We ran r²SCAN+rVV10 on As2TeSe2 (Cmc21) and found that its ε(0) is 12.9.
When AgBrCl (C2/m) is calculated with r²SCAN+rVV10, the ε(0) is 12.8.
We ran r2SCAN on YbZrF6 (Fm-3m) and found that its ε(0) is 9.7.
We ran r²SCAN+rVV10 on PbHgF4 (I41/amd) and found that its ε(0) is 16.2.